Relaxed structures from a DFT study of Al on In's site next to Zn on In's site in In2O3 (Ia-3); on the In site with 6 O at 2.18 Å and the In site with 6 O at 2.13 to 2.23 Å

They can include metastable forms, forms that only their symmetry keeps from distorting, and reference structures, such as a clean host or a free molecule. Many lattices were held, and may come from another functional. Learned potentials proposed many of the starting structures, and made any amorphous part.

A supercell with the defect (1 Al, 62 In, 96 O and 1 Zn atoms, charge -1), relaxed in r2SCAN:
160
Lattice="0 -10.157 -10.157 0 -10.157 10.157 -10.157 0 10.157" pbc="T T T"
In -2.143 -10.189 -7.676
O -0.957 -11.588 -6.453
O -1.423 -8.82 -6.086
In -2.54 -12.353 -5.092
In -0.005 -10.155 -5.087
In -0.001 -5.071 -5.072
O -1.426 -13.902 -4.114
O -3.638 -8.823 -4.114
O -4.107 -11.589 -3.743
O -1.342 -11.129 -3.668
O -0.971 -6.508 -3.739
In -0.005 -12.704 -2.888
In -2.192 -15.26 -2.534
In -2.886 -10.16 -2.544
In -2.198 -5.073 -2.546
In -5.126 -12.665 -2.196
In -0.003 -7.615 -2.192
O -6.485 -11.086 -1.465
O -3.744 -14.262 -1.434
O -1.34 -9.196 -1.426
O -0.962 -3.666 -1.352
O -0.97 -13.828 -1.346
O -4.105 -8.733 -1.344
O -1.42 -16.622 -0.965
O -3.673 -11.496 -0.972
O -1.423 -6.421 -0.963
In -7.699 -12.254 -0.085
In 0.001 -15.249 -0.006
In -2.549 -13.039 -0.011
In -5.119 -10.155 -0.029
In -0.002 -10.157 0.003
In -2.544 -7.966 0
In -5.083 -5.084 0.001
In -2.505 -2.847 -0.01
O -1.304 -1.263 0.824
O -3.641 -16.592 0.963
O -1.43 -11.499 0.963
O -6.485 -8.805 0.974
O -3.648 -6.415 0.973
O -0.833 -19.014 1.273
O -4.116 -13.807 1.336
O -6.099 -11.581 1.326
O -8.901 -10.965 1.307
O -0.962 -8.727 1.345
O -4.099 -3.64 1.333
O -1.347 -14.267 1.413
O -3.738 -9.199 1.415
O -6.43 -6.054 1.422
O -1.334 -4.068 1.425
In -0.005 -12.697 2.198
In -5.076 -7.618 2.197
In -2.883 -15.238 2.535
In -2.194 -10.152 2.547
In -7.309 -10.149 2.503
In -2.872 -5.067 2.533
In -10.151 -7.647 2.849
In -5.097 -12.685 2.865
In -5.075 -2.534 2.882
O -1.336 -16.213 3.643
O -3.745 -11.126 3.65
O -3.72 -0.963 3.639
O -4.109 -16.657 3.737
O -6.418 -14.264 3.652
O -9.193 -13.794 3.717
O -0.965 -11.574 3.736
O -8.809 -9.194 3.671
O -6.05 -8.734 3.736
O -4.101 -6.503 3.738
O -1.336 -6.044 3.653
O -6.423 -4.101 3.658
O -3.659 -13.89 4.101
O -6.521 -11.489 4.095
O -1.412 -8.819 4.119
O -8.738 -6.426 4.112
O -3.652 -3.741 4.106
In -2.536 -17.439 5.071
In -5.079 -15.236 5.082
In -7.622 -13.039 5.072
In -2.539 -12.354 5.078
In -5.081 -10.158 5.078
In -7.615 -7.958 5.079
In -2.529 -7.28 5.086
In -5.08 -5.078 5.077
In -7.632 -2.86 5.101
O -6.51 -16.566 6.048
O -8.739 -11.5 6.046
O -1.42 -13.883 6.055
O -3.645 -8.824 6.059
O -6.5 -6.422 6.054
O -6.056 -13.81 6.42
O -4.116 -11.58 6.425
O -9.194 -8.735 6.424
O -0.959 -6.532 6.444
O -6.047 -3.655 6.414
O -6.432 -19.359 6.521
O -3.742 -16.214 6.505
O -8.817 -14.269 6.503
O -1.364 -11.119 6.487
O -6.419 -9.188 6.509
O -3.737 -6.05 6.502
O -8.826 -4.107 6.524
In -5.106 -17.799 7.272
In -5.068 -7.622 7.281
In -7.282 -15.252 7.626
In -7.966 -10.158 7.616
In -2.855 -10.167 7.649
In -7.277 -5.07 7.619
In -10.152 -17.874 8.017
In -5.082 -12.702 7.961
O -8.82 -16.236 8.732
O -3.733 -14.264 8.737
O -6.427 -11.123 8.734
O -8.814 -6.049 8.741
O -6.06 -16.678 8.828
O -9.197 -11.585 8.813
O -4.077 -8.731 8.82
O -6.044 -6.502 8.817
O -1.285 -9.345 8.867
O -9.357 -1.274 8.901
O -6.508 -13.897 9.188
O -3.675 -11.506 9.196
O -8.73 -8.815 9.194
O -6.531 -3.715 9.187
O -8.891 -19.036 9.381
Al -10.128 -20.301 10.123
In -7.663 -17.486 10.158
In -7.619 -12.352 10.16
In -5.076 -10.153 10.155
In -2.482 -8.015 10.186
In -7.616 -7.268 10.161
In -10.154 -5.061 10.157
In -5.084 -5.067 10.15
O -8.74 -13.888 11.122
O -6.492 -8.81 11.121
O -8.721 -3.688 11.107
O -9.2 -16.636 11.513
O -6.048 -11.575 11.496
O -9.19 -6.483 11.504
O -8.815 -11.119 11.582
O -3.709 -9.197 11.584
O -6.419 -6.039 11.58
In -10.119 -2.475 12.29
In -5.068 -7.617 12.352
In -7.96 -15.234 12.702
In -7.272 -10.15 12.703
In -7.964 -5.06 12.693
In -10.145 -7.621 13.052
O -8.812 -9.191 13.825
O -9.189 -13.811 13.895
O -6.046 -8.728 13.89
O -6.501 -11.499 14.26
O -8.722 -6.426 14.276
In -10.151 -5.09 15.241
In -10.128 -10.162 15.277
In -5.096 -10.155 15.251
In -7.628 -7.991 15.293
O -8.729 -11.501 16.25
O -9.171 -8.765 16.635
In -10.142 -12.628 17.479
Zn -7.977 -10.15 17.781
